VTiO4 (space group Imm2), (010) surface, 7.5 Å thick film by HSEsol -> valence band maximum below the vacuum level 5.76 eV
InAlAsSb (space group P3m1), (11-20) surface, 10.8 Å film by HISS+SOC -> valence band maximum below the vacuum level 5.27 eV
CuBO2 (space group I-42d), (110) surface, 12.2 Å film by DFT (r2SCAN) -> valence band maximum below the vacuum level 4.74 eV
MgZn2O3 (space group P-3m1), (10-10) surface, 10.4 Å film by DFT (r2SCAN) -> valence band maximum below the vacuum level 5.30 eV
ordered In0.6Al0.4P0.2Sb0.8 (space group Cm), (010) surface, 8.8 Å thick film by MS-PBEl -> valence band maximum below the vacuum level 4.81 eV
aragonite CaCO3 (space group Pnma), (001) surface, 11.9 Å film by MS-PBEl -> valence band maximum below the vacuum level 5.02 eV
BiRb3, (110)-oriented slab, roughly 10 angstroms thick by hybrid DFT (HSE06) -> valence band maximum below the vacuum level 2.78 eV
ordered Cd0.8Zn0.2S0.8Te0.2 (space group Imm2), (100) surface, 8.3 Å thick film by r2SCAN+rVV10 -> valence band maximum below the vacuum level 5.35 eV
ordered Cd0.5Zn0.5S0.75Se0.25 (space group R3m), (11-20) surface, 10.0 Å thick film by hybrid DFT (HSE06) -> valence band maximum below the vacuum level 6.46 eV
BiGaCsH (space group P3m1), (11-20) surface, 9.1 Å thick film by HISS -> valence band maximum below the vacuum level 4.17 eV
NbRb2O3F (space group I4mm), (100) surface, 8.0 Å thick film by r2SCAN+D3(BJ) -> valence band maximum below the vacuum level 4.76 eV
Na2TlPS4 (space group I-42m), (100) surface, 3.5 Å film by SOGGA -> valence band maximum below the vacuum level 5.44 eV